First-principles data

Si(001)-(2×1), bare except at the reaction site, reaction SiHCl* → Si* + HCl(g) (elimination from an adsorbed fragment; the group's Cl leaves with one of its own H atoms) bridging neighbouring atoms of two dimers in one row (Si and Si), lateral cell area of 2.36 nm² by r2SCAN+rVV10 (remark: the saddle covers only part of the step) → TS distance between the Cl and H atoms that become bonded 2.79 Å, TS bond length of the Si–Cl bond that is cleaved 2.65 Å, TS bond length of the Si–H bond that is cleaved 1.49 Å, lower limit of the transition-state imaginary frequency 178 cm^-1
AlN (wurtzite), Sc content 16.7% of cation sites, (0001) film with ε_xx = ε_yy = -3% in the film plane, one Al₄₀Sc₈N₄₈ SQS supercell, all dipoles reversed together via the layered hexagonal structure by r2SCAN (remark: not checked against measurements) → polarisation switching barrier 589.0 meV per formula unit, total energy change on polarization reversal with the dopant configuration frozen 1.6 meV per formula unit